First-principles data

Q: What does r2SCAN on HSE06 geometries give for a N–Mg defect pair (N_O–Mg_Zr) in monoclinic zirconia (charge +2, spin 1/2, on the O site with 3 Zr at a mean 2.09 Å, about C1 symmetry, nucleus: Zr with 7 O at 2.05 to 2.29 Å, 3.09 Å from the atom with the most spin) (remark: the isotropic part is numerically unsure by about 3 MHz; the isotropic part lacks core polarization; in a test radical the isotropic part was over 25% off the all-electron value)?
A: The isotropic hyperfine parameter a for zirconium-91 is -14.7 MHz.

Q: What does HSE06 give for Ta on Hf's site in HfZrO4 (Pc) (polar orthorhombic phase, Hf and Zr in alternate (001) planes, charge 0, spin 1/2, about C1 symmetry, nucleus: Zr with 7 O at 2.04 to 2.26 Å, 3.92 Å from the atom with the most spin) (remark: hardly checked against measurements for such a metal; the isotropic part is numerically unsure by about 3 MHz; the isotropic part lacks core polarization)?
A: The isotropic hyperfine parameter a for zirconium-91 is -3.93 MHz.